{"formula": "H_i in a melt-quenched a-InGaZnO4 model, dT/dt = -3 K/ps during the quench", "case": "electron chemical potential at the CBM, ½H2 as the reservoir", "xc": "HSE", "remark": "a learned potential made the glass; not checked against measurements; some of its traps are shallow in r2SCAN, and may ionise in a larger cell", "standard deviation over sites of the formation energy (charge -1) [eV]": 0.32}